Calculated properties

At the r²SCAN level, F at the Σ3(111)[1$\bar{1}$0] symmetric tilt CTB of fcc Cu (sitting substitutionally on Cu positions, solute excess counted as 3.01 solute atoms per nm²) (remark: the solute's site lies off the boundary plane) shows a shortest F–Cu interatomic distance of 2.23 angstrom, a Bader partial charge on the F solute of -0.75 e and a GB expansion along the plane normal, referenced to the clean GB of 0.03 angstrom.